First-principles data

At the rev-vdW-DF2 level, the reaction Ni(tmeda)Cl2* → Ni(tmeda)Cl* + Cl* on Ni-terminated δ-Ni2Si(100) (axes b < a < c) (tmeda: tetramethylethylenediamine) shows a transition-state Ni–Cl bond length for the bond being broken of 3.02 angstrom, a TS imaginary mode frequency with a frozen slab (absolute value) of 45 1/cm, a net charge on the adsorbate at the saddle point (Bader partitioning) of -0.24 e and an E_ZPE(TS) − E_ZPE(IS) of -0.04 eV.

At the rev-vdW-DF2 level, *Al(CH3)2 + *NiCl2 → *Al(CH3)2Cl + *NiCl on the mixed Al/Ni-terminated NiAl(110) surface (remark: the saddle is only one stage's, and another may be higher; DFT didn't follow the whole path) shows a transition-state Ni–Cl bond length for the bond being broken of 2.14 angstrom, a forming Al-Cl bond distance at the TS of 3.84 angstrom, a TS imaginary mode frequency with a frozen slab (absolute value) of 19 1/cm, a net charge on the adsorbate at the saddle point (Bader partitioning) of -0.69 e and an E_ZPE(TS) − E_ZPE(IS) of 0.01 eV.